| compound | functional | remark | diffusion barrier of the Si_RuV_Ru pair along [1-210] [eV] | diffusion barrier of the Si_RuV_Ru pair along [10-1-1] [eV] | Si interstitial(cy) migration barrier along [1-210] [eV] |
|---|---|---|---|---|---|
| Si grain-boundary diffusion in the (10-12)[1-210] symmetric tilt GB of HCP Ru | GGA-PBEsol | the same calculation in r2SCAN missed its lab check | 2.33 | 2.87 | 0.82 |